Calculated properties

Q: What does rVV10+SOC give for RuCo₄ (I4/m)?
A: The density of states within about 0.2 eV of the Fermi level is 1.437 states/eV per atom, the largest spin moment on one atom is 0.834 μB and the largest orbital moment on one atom, in size is 0.035 μB.

Q: What does r2SCAN+rVV10+SOC give for TaTi₂S₂Se₄ (Cm)?
A: The density of states within about 0.2 eV of the Fermi level is 0.422 states/eV per atom.